First-principles data

According to HSE06, a substitutional Cl dopant (ClSi) in diamond cubic Si has a nearest-neighbour Cl–Si distance, charge state 0 of 2.33 Å and an off-center distance of the Cl dopant, charge state 0 of 0.60 Å.